Simulation summary

Compound & Symmetry & measured & Theory & r2SCAN-based critical temperature within the isotropic Migdal–Eliashberg formalism [K] \\
\hline
N$_4$Ti$_3$Zr & R-3m & - & isotropic Eliashberg theory in r2SCAN & 12.2 \\
Ru$_2$TaTi & Fm-3m & - & isotropic Eliashberg theory in r2SCAN & 6.7 \\
CNb$_2$Sn MAX phase & - & superconducting temperature = 7.8 K & isotropic Eliashberg theory in r2SCAN & 1.1 \\
Zr2MoIn & P4/mmm & - & isotropic Eliashberg theory in r2SCAN & 1.3 \\
Ga$_4$Ti$_2$Zr & I4/mmm & - & isotropic Eliashberg theory in r2SCAN & 0.6 \\